Computed values

Pb2BaS3 [Cmcm, no. 63] | r2SCAN+rVV10 | heavier-carrier mean m*: 0.33 m0
BaTeO3 [P-1] | r2SCAN | heavier-carrier mean m*: 1.77 m0 | electron–hole mass asymmetry (larger mean mass divided by smaller): 1.17